Calculated properties

| Formula | Space group | Case | Method | Remark | Migration barrier (in all three dimensions) [eV] |
|---|---|---|---|---|---|
| cuprite dicopper oxide | - | interstitial H diffusion, singly positive | CCSD(T) embedded in RPA+ | this method missed its lab check | 0.20 |
| AlAs | F-43m | In migration by the interstitial mechanism, zinc-blende, charge +3 | r2SCAN | - | 1.55 |